DFT results

Fe5Ni5Si6 (Amm2) by r2SCAN → max. atomic moment 2.40 μ_B, magnetization 0.00 T, absolute spin polarisation at the Fermi level 0.00 %, E(lowest non-FM order) − E(FM) -37 meV per magnetic atom